Computed values

When neutral Al_{Ta} in TiTa2NbAl12 in Pmmm, #47 (32 atoms/cell) is calculated with DFT (r2SCAN), the mean outward shift of the defect site's first shell of neighbours is 0.020 Å and the largest shift of a host atom is 0.040 Å.
When a neutral Rh vacancy in CuRh2Se4 in I41/amd (28-atom cell) is calculated with DFT (PBEsol), the mean outward shift of the defect site's first shell of neighbours is -0.042 Å and the largest shift of a host atom is 0.210 Å.
We ran DFT (PBEsol) on neutral Va_{Mn} in MnFePd3Ni3 in P-4m2, #115 (32 atoms/cell) and found that its mean outward shift of the defect site's first shell of neighbours is -0.024 Å and its largest shift of a host atom is 0.080 Å.
When neutral Au_{Mg} in B2 MgAu in Pm-3m, #221 (32 atoms/cell) is calculated with DFT (PBEsol), the mean outward shift of the defect site's first shell of neighbours is 0.059 Å and the largest shift of a host atom is 0.059 Å.